First-principles data

Crystal & Space group & Theory & CIE L* & a* coordinate in CIELAB color space & CIE b* & Chroma C* \\
\hline
Sc2Nb2C3 & C2/m, No. 12 & r²SCAN & 70 & 3 & 0.00 & 3 \\
PaCoAl & P-62m, No. 189 & r²SCAN & 80 & -1 & -2 & 2 \\
Sr2Pt2GaSn3 & Cm, No. 8 & r²SCAN & 74 & 2 & 0.00 & 2 \\
LiMgPdSn-type MnFeCoSi & - & r²SCAN & 73 & 4 & -8 & 9 \\
Pd7AuSe2 & I4/mmm, No. 139 & r²SCAN & 81 & 1 & 2 & 2 \\
AgGaAl6 & P4/mmm, No. 123 & r²SCAN & 96 & 0.00 & 0.00 & 0.00 \\
Mg4Pd7Ga6 & Im-3m, No. 229 & r²SCAN & 85 & 2 & 8 & 8 \\
BaPtCuBi2 & P21/m, No. 11 & r2SCAN+rVV10 & 71 & -1 & -1 & 1 \\
Hf3CN2 & Immm & r²SCAN & 86 & -1 & 52 & 52 \\
TiMoZn2 & P4/mmm, No. 123 & r²SCAN & 80 & 0.00 & -1 & 1 \\
LaPtZn2Ge & Imm2, No. 44 & r²SCAN & 74 & 2 & 3 & 4 \\
Y2PdZn5 & Cmcm, No. 63 & r²SCAN & 86 & -1 & 16 & 16 \\
YNiGa & P-62m & r²SCAN & 79 & -5 & 4 & 6 \\
Zr2RhAl & Amm2, No. 38 & r²SCAN & 80 & 3 & 5 & 6 \\
Cu4Au3Zn & Immm, No. 71 & r²SCAN & 86 & 2 & 14 & 14 \\
Sc6P2Te3S & C2/m, No. 12 & r²SCAN & 63 & 6 & 5 & 7 \\
ScTi2Zn6 & P6/mmm & r²SCAN & 77 & -2 & 2 & 3 \\
Zr4SiC2P & P-6m2 & r²SCAN & 76 & 4 & 6 & 7 \\
CaPtZn & Cmcm, No. 63 & r²SCAN & 81 & 3 & 8 & 9 \\
NpCo2 & R3m, No. 160 & r²SCAN & 81 & 1 & 1 & 1 \\
Ba4Cu3O6Se & Im-3m, No. 229 & r²SCAN & 37 & 7 & -3 & 8 \\
Ba2Pt4Zn3In & P-4m2 & r²SCAN & 80 & 2 & 13 & 14 \\
LaNiAuGe2 & P4/nmm & r²SCAN & 75 & -3 & 3 & 5 \\
NaCl-type tin monophosphide & - & r²SCAN & 85 & -2 & -3 & 4 \\